First-principles data

Rb3AuBr2 [Immm] by r²SCAN => volume 41.8 Å^3/atom
InGa5Sb3As3 [Pmm2] by GGA-PBEsol => volume 26.4 Å^3/atom
Nb3Ni2 [I4/mmm, no. 139] by MACE-MPA-0 (machine-learned potential) => volume 15.3 Å^3/atom
GdPd2Si2 [Fmmm] by r²SCAN => volume 17.2 Å^3/atom